1. Al (Fm-3m), cleavage through a sheet of Co on Al sites in the (111) plane, 3.63 Co per nm² or 1 per 4 primitive cells of the plane, neutral cell, cut between atomic planes 2.30 Å apart: DFT (r2SCAN) (remark: not checked against measurements) energy per unit cross-sectional area to cleave into two relaxed surfaces 2.04 J/m2
2. copper (Cu) (Fm-3m), (310) cleavage, fracture between adjacent planes of atoms initially 0.56 Å apart: DFT (r2SCAN) (remark: not checked against measurements) ideal work of separation to form two surfaces relaxed with (1×1) periodicity 3.79 J/m2, unrelaxed cleavage energy (total for both faces) 3.91 J/m2, maximum traction under rigid separation 22.9 GPa, opening displacement at peak traction 0.6 Å, unrelaxed cleavage energy per broken bond 0.35 eV